1. ordered Sn0.75Si0.25O2 (Cmmm), Cl replacing O (next to 1 Si and 2 Sn), 1 in 16: PBE substitution energy 3.61 eV
2. PdPtSi2 (Pmn2_1), Ge replacing Si (site 1 of 2), 1 in 16: LDA substitution energy 0.34 eV
3. TiNbAl6 (C2/m), Zn substituting for Al (next to 8 Al, 1 Nb and 3 Ti), 1 in 18: PBE (remark: doubtful: it includes the strain energy of another functional's geometry) substitution energy 0.50 eV
4. Hf2CSi (Imm2), B replacing C, 1 in 8: PBEsol substitution energy -0.49 eV
5. Mo4W3 (R3m), Ta replacing W (next to 4 Mo and 4 W), 1 in 12: TPSS (remark: doubtful: it includes the strain energy of another functional's geometry) substitution energy -0.47 eV
6. WMoSi4 (Fddd), V substituting for Mo, 1 in 4: PBEsol substitution energy 0.13 eV
7. L11 PtPd, Li replacing Pd, 1 in 16: LDA (remark: doubtful) substitution energy -1.44 eV
8. GeSi2N4 (Imma), S replacing N (next to 1 Ge and 3 Si), 1 in 16: LDA (remark: doubtful: it includes the strain energy of another functional's geometry) substitution energy 3.78 eV
9. ordered In0.25Ga0.75Se0.5S0.5 (P3m1), I replacing S (next to 3 In), 1 in 8: LDA (remark: doubtful: it includes the strain energy of another functional's geometry) substitution energy 1.34 eV
10. ordered Zr0.5Ti0.5S1.5Se0.5 (P3m1), P replacing S (site 2 of 3), 1 in 12: rev-vdW-DF2 substitution energy 2.29 eV
11. α-Si3N4 (P31c), C replacing N (site 3 of 4), 1 in 16: PBE+D3(BJ) (remark: doubtful: it includes the strain energy of another functional's geometry) substitution energy 3.76 eV
12. VZrS4 (P-6m2), As replacing S (next to 3 Zr), under +1% of biaxial strain in the (0001) plane, 1 in 16: LDA (remark: doubtful: it includes the strain energy of another functional's geometry) substitution energy 2.51 eV